{"formula": "strontium gold germanide SrAu2Ge2", "sg": "#129", "xc": "DFT (r2SCAN)", "lattice parameter a [Å]": 4.483, "lattice parameter c [Å]": 10.71, "mass per unit volume [g/cc]": 9.672, "mean distance to the closest neighbouring atom [Å]": 2.755, "separation of the closest pair of atoms [Å]": 2.541, "experiment": "SrAu2Ge2 (ThCr2Si2 type, I4/mmm): density = 9.89 g/cm³ (X-ray density, X-ray diffraction)"}
{"formula": "InBiSe2", "sg": "R3m", "case": "(11-20) surface, 6.3 Å film", "xc": "DFT (r2SCAN)", "E_surf [J/m^2]": 0.35}
{"formula": "Au4Ag3In2 intermetallic", "sg": "#12", "case": "(100) face, t_film = 8.8 Å", "xc": "HSEsol", "electron work function [eV]": 4.30}
{"formula": "Ge3Si2C(100) surface", "sg": "#119", "case": "7.4 Å layer with hydrogen surface passivation", "xc": "hybrid DFT (HSE06)", "electron affinity χ [eV]": 3.34}
{"formula": "VCr8 intermetallic", "sg": "#139", "case": "(110) face, t_film = 12.0 Å", "xc": "HSE12s", "electronic density of states near the Fermi level (within about 0.2 eV) [states/eV per atom]": 0.574}
{"formula": "W2CoPt intermetallic", "sg": "#139", "case": "(100) face, t_film = 7.5 Å", "xc": "BLYP", "electronic density of states near the Fermi level (within about 0.2 eV) [states/eV per atom]": 0.949}
{"formula": "hafnium zirconium titanium nitride Hf4ZrTiN6", "sg": "#143", "case": "neutral N_{i} center, 36-atom supercell", "xc": "WC", "electronic density of states near the Fermi level (within about 0.4 eV) [states/eV per atom]": 0.261}
{"formula": "Hf2S3", "sg": "R-3", "case": "neutral Hf vacancy (site 1 of 3), 30-atom cell", "xc": "hybrid DFT (HSE06)", "electronic density of states near the Fermi level (within about 0.4 eV) [states/eV per atom]": 0.267}
{"formula": "calcium copper antimonide CaCuSb", "sg": "#194", "case": "(11-20) face, t_film = 4.4 Å", "xc": "GAM", "electron affinity χ [eV]": 3.27}
{"formula": "Au6Cu5In intermetallic", "sg": "#10", "case": "(001) face, t_film = 19.9 Å", "xc": "vdW-DF3-opt2", "electronic density of states near the Fermi level (within about 0.2 eV) [states/eV per atom]": 0.316}
{"formula": "titanium niobium aluminum carbide Ti3NbAl2C2", "sg": "#156", "case": "neutral Nb_{Ti} center (site 3 of 3), 32-atom supercell", "xc": "DFT (r2SCAN)", "average nearest-neighbor outward relaxation at the defect site [Å]": 0.016, "largest displacement magnitude among host-lattice atoms [Å]": 0.029}
{"formula": "NiAuSn3", "sg": "P21/c", "case": "(110) surface, 9.2 Å film", "xc": "DFT (r2SCAN)", "electronic density of states near the Fermi level (within about 0.2 eV) [states/eV per atom]": 0.353}
{"formula": "Zr6NO", "sg": "#163", "case": "P_{O} center, substituted fraction x = 1/4", "xc": "SOGGA", "remark": "doubtful: it includes the strain energy of another functional's geometry", "substitution energy [eV]": 3.69}
{"formula": "HfTl2Ga intermetallic", "sg": "#69", "xc": "PET-MAD-S 1.6 (machine-learned potential)", "mean atomic volume [Å^3/atom]": 21.6}
{"formula": "MoPd5 intermetallic", "sg": "#189", "case": "(10-10) face, t_film = 12.4 Å", "xc": "EAM (force field)", "E_surf [J/m^2]": 1.61}
{"formula": "Ni4K2Te3Se", "sg": "#38", "xc": "hybrid DFT (HSE06)", "electronic density of states near the Fermi level (within about 0.4 eV) [states/eV per atom]": 0.343}
{"formula": "CaLa2Ni4Ga2 intermetallic", "sg": "#12", "case": "(010) face, t_film = 6.2 Å", "xc": "hybrid DFT (HSE06)", "electron work function [eV]": 2.90}
{"formula": "γ-TiAl", "sg": "P4/mmm", "case": "In substituting for Al, 1 in 16", "xc": "DFT (PBEsol)", "substitution energy [eV]": 0.44}
{"formula": "hexagonal TbH3O3", "sg": "#176", "xc": "DFT (r2SCAN)", "ΔEf [eV/atom]": -2.07}
{"formula": "Pd4Au4Bi", "case": "(100) film, about 9 Å thick (on the ordered crystal's own axes), with Cd for the outermost Au", "xc": "DFT (r2SCAN)", "computed band gap [eV]": 0.00}
{"formula": "Ta5W4Zn intermetallic", "case": "(101)-oriented film, ~13 Å thick ({510} of the parent cubic lattice)", "xc": "DFT (PBEsol)", "electronic density of states near the Fermi level (within about 0.2 eV) [states/eV per atom]": 0.682}
{"formula": "lacroixite (AlNaPO4F)", "case": "neutral V_{F} center, 48-atom supercell", "xc": "TM", "computed widest DOS gap near the Fermi level EF [eV]": 2.550, "computed occupied-unoccupied gap [eV]": 1.143}
{"formula": "hafnium lead oxide HfPb5O8", "sg": "#66", "case": "dopants on nearby sites", "xc": "DFT (r2SCAN)", "computed widest DOS gap near the Fermi level EF [eV]": 1.887, "computed occupied-unoccupied gap [eV]": 1.887}
{"formula": "ScGeTaO6", "sg": "P42nm", "case": "(100) surface, 7.0 Å film", "xc": "HSEsol", "computed band gap [eV]": 4.39}